DFT results

Formula; Symmetry; System; Functional; Remark; Result
YTaBr7Cl; P1; -2.4% biaxial strain in the (100) plane; DFT (LDA); -; "hole mass (harmonic mean over directions) 1.562 m_e; energy relative to the unstrained cell -1.478 meV/atom; mean in-plane stress, positive in tension -0.085 GPa"
FeMgO2; R-3m; -; PET-OMat-S (machine-learned potential); without LO-TO splitting; top optical phonon 511 cm⁻¹